With r²SCAN, we obtain for Ba$_{3}$GaN$_{3}$HF (space group No. 2) a ρ of 5.48 g/cc, a ΔE vs. competing phases of 14 meV per atom and an E$_{coh}$ of 4.22 eV/atom.
Calculations on beta-tantalum oxynitride (space group No. 14) (wavelength: 193) with HSE06 with independent particles, at long wavelengths yield an independent-particle refractive index n(λ → ∞) from the HSE06 band structure of 2.58 and a HSE06 independent-particle birefringence in the long-wavelength limit of 0.176.
Calculations on the (01$\bar{1}$2) surface of CaTa$_{2}$SbO$_{3}$N$_{3}$ (space group No. 146) with r²SCAN yield a surface energy per unit area of 1.01 J/m^2.
With r²SCAN, we obtain for NaAl4W3Re4O27 (space group Pc) a variation of reflectance R with polarisation at 633 nm of 30 points, an average interband ε$_{2}$ from 800 to 2500 nm of 8.6, a volume-normalized absorption cross-section of a small spherical particle in water, averaged over λ = 700–1350 nm of 43.3 μm² per μm³ and a volume-normalized absorption cross-section of a small spherical particle in water, averaged over λ = 400–700 nm of 3.0 μm² per μm³.
Calculations on Bi$_{4}$TaV$_{3}$O$_{16}$ (space group No. 5) with r2SCAN+U yield a net spin moment of 0.00 μ_B/atom.
Calculations on Ru$_{2}$TiGe (space group No. 123) with r²SCAN yield a net spin moment of 0.00 μ_B/atom.
Calculations on Ba$_{2}$MoO$_{5}$ (space group No. 99) with DD-RSH-CAM with spin-orbit coupling yield a theoretical excess of the smallest direct bandgap over the fundamental bandgap at the DD-RSH-CAM level of 0.08 eV.
Calculations on LiAlSe2 (space group I-42d) (temperature: 300) with Boltzmann equation in r2SCAN+rVV10 yield a r2SCAN BTE lattice thermal conductivity at 300 K, averaged over x, y and z of 11.80 W/(m K), a smallest principal value of the lattice thermal conductivity tensor at 300 K from r²SCAN with van der Waals interactions of 10.5 W/(m K), a κ$_{L}$,max/κ$_{L}$,min at 300 K (r2SCAN, BTE) of 1.36, a mean fractional phonon linewidth at T = 300 K from r²SCAN Boltzmann transport calculations of 0.90 % and an off-diagonal share of the lattice thermal conductivity at 300 K from r2SCAN Boltzmann transport of 1.00 %.